First-principles data

NiPdCoFe3 (space group Cm), +2.4% uniaxial strain along [001] | PBEsol | density of states N(E) averaged over approximately EF ± 0.2 eV 0.869 states/eV per atom | spin polarization near EF -57.36 % | largest single-site spin moment (m_max) 2.691 Bohr magnetons | ΔE vs. the undeformed cell 4.144 meV/atom | stress along the uniaxial loading direction (positive for tension) 4.377 GPa
Ti2TaNbN4 (space group P2/m), at 12 GPa | r2SCAN | density of states N(E) averaged over approximately EF ± 0.2 eV 0.404 states/eV per atom
NaSb (space group P4/mmm) | LDA+SOC (remark: doubtful) | density of states N(E) averaged over approximately EF ± 0.2 eV 0.305 states/eV per atom
Al4Sr (space group I4/mmm) | PBE+D3(BJ) | density of states N(E) averaged over approximately EF ± 0.2 eV 0.252 states/eV per atom
ZrSSe (space group R3m) | PBE+D3(BJ) | density of states N(E) averaged over approximately EF ± 0.2 eV 0.154 states/eV per atom | Fermi-surface average of vF 1.796 10⁵ m/s
face-centered cubic Ni | PW91 | density of states N(E) averaged over approximately EF ± 0.2 eV 1.587 states/eV per atom | Fermi-surface average of vF 2.924 10⁵ m/s | spin polarization near EF -78.58 % | largest single-site spin moment (m_max) 0.644 Bohr magnetons [measured: ordered moment = 0.6 μB (fcc, for Ni, 0 K, neutron diffraction)]
PdNiGe2 (space group Pmn21), +0.75% biaxial strain in the (001) plane | PBEsol | density of states N(E) averaged over approximately EF ± 0.2 eV 0.301 states/eV per atom | ΔE vs. the undeformed cell 0.870 meV/atom | average in-plane stress (tensile positive) 1.462 GPa
Cs2AuBiBr6 (space group P4/mmm), at 4 GPa | WC (remark: doubtful) | density of states N(E) averaged over approximately EF ± 0.2 eV 0.143 states/eV per atom
BiGaPt2 (space group Pmmn), -3% biaxial strain in the (001) plane | rev-vdW-DF2 (remark: doubtful: the cell isn't fully relaxed) | density of states N(E) averaged over approximately EF ± 0.2 eV 0.403 states/eV per atom | ΔE vs. the undeformed cell 13.35 meV/atom | average in-plane stress (tensile positive) -3.789 GPa
TaNbN2 (space group C2/m), at 6 GPa | PBEsol | density of states N(E) averaged over approximately EF ± 0.2 eV 0.321 states/eV per atom
SnNbS4 (space group P-6m2) | rVV10 | density of states N(E) averaged over approximately EF ± 0.2 eV 0.601 states/eV per atom
AuNi4Co2Fe (space group Pmm2) | PBEsol | density of states N(E) averaged over approximately EF ± 0.2 eV 1.018 states/eV per atom | spin polarization near EF -68.43 % | largest single-site spin moment (m_max) 2.666 Bohr magnetons
Mo3TaCN (space group Cm), +2.25% biaxial strain in the (001) plane, other dimensions held | r2SCAN | density of states N(E) averaged over approximately EF ± 0.2 eV 0.550 states/eV per atom | ΔE vs. the undeformed cell 24.51 meV/atom | average in-plane stress (tensile positive) 13.29 GPa
SbBN2 (space group Pmmn), at 1.5 GPa | MS2 | density of states N(E) averaged over approximately EF ± 0.2 eV 0.236 states/eV per atom
Ni4GeSi3 (space group Pm), +2% uniaxial strain along [010] | PW91 | density of states N(E) averaged over approximately EF ± 0.2 eV 0.294 states/eV per atom
NiFe3 (space group Pm-3m), on the lattice of Fe3Pt | PBE | density of states N(E) averaged over approximately EF ± 0.2 eV 1.283 states/eV per atom | spin polarization near EF -76.32 % | elastic tensor component C11 76.89 GPa | elastic tensor component C12 108.3 GPa | elastic tensor component C44 16.99 GPa | largest single-site spin moment (m_max) 2.719 Bohr magnetons